First-principles data

r2SCAN + SOC run on cubic AlIrCoNb in F-43m finished: orbital moments (spins along a, Nb) = -0.004 μB, orbital moments (spins along a, Co) = 0.026 μB, orbital moments (spins along a, Ir) = 0.007 μB
r²SCAN run on KBH4 in R-3m finished: mean electron effective mass = 0.63 electron masses